| crystal | symmetry | theory | result | lab value |
|---|---|---|---|---|
| Ga2Au2SeS3 | No. 5 | HSE06 | high-frequency dielectric constant 6.92; refractive index n 2.63; birefringence magnitude 0.437; sub-gap reflectivity R 0.202; electronic contribution to the polarizability 28.4 Å³ per formula unit | - |
| HfIn2F6 | No. 164 | HSE06 | high-frequency dielectric constant 3.65; refractive index n 1.91; birefringence magnitude 0.439; sub-gap reflectivity R 0.098; electronic contribution to the polarizability 20.2 Å³ per formula unit | - |
| Mo2K2O7 | No. 2 | HSE06 | high-frequency dielectric constant 3.04; refractive index n 1.74; birefringence magnitude 0.198; sub-gap reflectivity R 0.073; electronic contribution to the polarizability 17.0 Å³ per formula unit | - |
| FeBr2 | C2/m | r2SCAN+U+rVV10 and HSE06 | high-frequency dielectric constant 3.93; ε_ion 2.98; refractive index n 1.98; birefringence magnitude 0.225; sub-gap reflectivity R 0.108; electronic contribution to the polarizability 9.02 Å³ per formula unit | - |
| V2Sr2BaO8 | No. 166 | HSE06 | high-frequency dielectric constant 3.51; refractive index n 1.87; birefringence magnitude 0.004; sub-gap reflectivity R 0.093; electronic contribution to the polarizability 20.6 Å³ per formula unit | - |
| PrSO4Cl | No. 14 | r²SCAN | high-frequency dielectric constant 3.14; ε_ion 7.34; refractive index n 1.77; birefringence magnitude 0.034; sub-gap reflectivity R 0.077; electronic contribution to the polarizability 10.6 Å³ per formula unit | - |
| IrCoLaO6 | No. 149 | r2SCAN+U and HSE06 | high-frequency dielectric constant 6.37; ε_ion 13.3; refractive index n 2.52; birefringence magnitude 0.370; sub-gap reflectivity R 0.187; electronic contribution to the polarizability 17.6 Å³ per formula unit | - |
| MgAs4 | No. 92 | r²SCAN | high-frequency dielectric constant 11.2; ε_ion 3.24; refractive index n 3.35; birefringence magnitude 0.096; sub-gap reflectivity R 0.292; electronic contribution to the polarizability 21.7 Å³ per formula unit | - |
| Nb4Li3O12 | No. 1 | r2SCAN and HSE06 | high-frequency dielectric constant 4.76; ε_ion 34.4; refractive index n 2.18; birefringence magnitude 0.110; sub-gap reflectivity R 0.138; electronic contribution to the polarizability 28.6 Å³ per formula unit | - |
| Ga2TeSe2 | Cc | r2SCAN and r2SCAN+rVV10 | high-frequency dielectric constant 7.40; ε_ion 3.51; refractive index n 2.72; birefringence magnitude 0.097; sub-gap reflectivity R 0.214; electronic contribution to the polarizability 22.2 Å³ per formula unit | - |
| TaPbF7 | No. 11 | HSE06 | high-frequency dielectric constant 2.72; refractive index n 1.65; birefringence magnitude 0.034; sub-gap reflectivity R 0.060; electronic contribution to the polarizability 10.6 Å³ per formula unit | - |
| CsTa3O6(SeO3)2 | P-3m1 | HSE06 | high-frequency dielectric constant 3.60; refractive index n 1.90; birefringence magnitude 0.300; sub-gap reflectivity R 0.096; electronic contribution to the polarizability 31.5 Å³ per formula unit | - |
| tetragonal chalcocite (Cu2S) | - | r²SCAN | high-frequency dielectric constant 11.7; ε_ion 2.62; refractive index n 3.42; birefringence magnitude 0.120; sub-gap reflectivity R 0.299; electronic contribution to the polarizability 8.14 Å³ per formula unit | - |
| Hf3SnO8 | P2 | r²SCAN | high-frequency dielectric constant 4.32; ε_ion 14.3; refractive index n 2.08; birefringence magnitude 0.069; sub-gap reflectivity R 0.123; electronic contribution to the polarizability 18.3 Å³ per formula unit | - |
| SnCdAsP | No. 24 | r2SCAN and r2SCAN+rVV10 | high-frequency dielectric constant 12.3; ε_ion 2.71; refractive index n 3.51; birefringence magnitude 0.086; sub-gap reflectivity R 0.310; electronic contribution to the polarizability 20.0 Å³ per formula unit | - |
| rock-salt SrO | - | r²SCAN | high-frequency dielectric constant 3.52; ε_ion 13.5; refractive index n 1.88; birefringence magnitude 0.000; sub-gap reflectivity R 0.093; electronic contribution to the polarizability 3.74 Å³ per formula unit | electronic permittivity = 3.31 (NaCl type), refractive index = 1.87 (average index) |